DFT results

Pca2₁ HfO2 with 12.5% La on cation sites, compensated by vacancies on 3.12% of O sites, film orientation (001), 0% biaxial strain, Hf28La4O62 simulation cell, one quasi-random structure; r²SCAN+rVV10; mean anion polar displacement (fluorite reference): 0.220 Å